DFT results

Within GGA-PBEsol, ordered FeGe0.5Si0.5 [P-6m2] (+3% biaxial strain in the (0001) plane, other dimensions held) is found to have a density of states within about 0.4 eV of the Fermi energy of 0.872 states/eV per atom, a DOS spin polarization near EF of -56.11 %, a maximum spin magnetic moment on a single atom of 1.192 Bohr magnetons, an E_strain of 32.99 meV per atom and an average in-plane normal stress (+ tensile, − compressive) of 12.28 GPa. Within PET-MAD-S 1.6 (machine-learned potential), SnSi4C3Ge2 [P3m1] is found to have a VRH shear modulus G of 63.20 GPa, an aggregate Young's modulus Y (VRH) of 161.0 GPa, a C11 of 196.2 GPa, a C12 of 61.57 GPa, a C13 of 71.73 GPa and a C33 of 283.9 GPa. Within SevenNet-0 (machine-learned potential), MgFeGe [P-62m] is found to have a cell volume per atom of 15.0 Å^3/atom. InSbSe2Te [R3m] was studied in PET-OMAD-S+D3(BJ) (machine-learned potential), where its E_f equals -0.29 eV atom⁻¹. Within GGA-PBE, CuPt7 [Fm-3m] (+1% uniaxial strain along [110]) is found to have a density of states within about 0.2 eV of the Fermi energy of 1.191 states/eV per atom. LaPb2NbO6 [Amm2] was studied in vdW-DF, where its orientationally averaged effective hole mass (harmonic average) equals 0.957 m_0. Within MACE-MPA-0 (machine-learned potential), TiMg [Pm-3m] is found to have a C11 of 64.01 GPa, a C12 of 68.03 GPa and a C44 of 66.21 GPa. Within GGA-PBE, InGaTe3 [R32] (remark: doubtful) is found to have a density of states within about 0.2 eV of the Fermi energy of 0.079 states/eV per atom. CuZr [Pm-3m] (+2% biaxial strain in the (111) plane, other dimensions held) was studied in EAM (force field), where its E_strain equals 11.51 meV per atom and its average in-plane normal stress (+ tensile, − compressive) equals 5.258 GPa. Pd2FeNiO4 [C2/m] was studied in PET-OMat-S (machine-learned potential), where its cell volume per atom equals 11.6 Å^3/atom. GaAlN2 [P3m1] (+2.25% biaxial strain in the (0001) plane, other dimensions held) was studied in GGA-PBE, where its ⟨dNN⟩ equals 1.946 Å, its minimum distance from Ga to its nearest neighbors equals 1.984 Å and its longest Ga–neighbour distance in the first coordination sphere equals 2.001 Å. Within PBE+D3, Ga4PBi2Sb [I-42m] (at 2 GPa) is found to have a computed VBM–CBM gap of 0.00 eV.